First-principles data

r²SCAN run on rhombohedral SrGa2O7B2 (R32) finished: ΔHf = -2.53 eV/atom
r2SCAN+U run on triclinic CoPuO6H2 (P-1) finished: saturation magnetization = 0.56 T
r²SCAN run on Ti8Mo2Mn (C2/m) finished: mean atomic volume = 16.5 Å³/atom
r²SCAN run on tetragonal MgAg2SiS4 (I-4) finished: electron effective mass in the ab plane = 0.26 m_e, me* along c = 0.28 m_e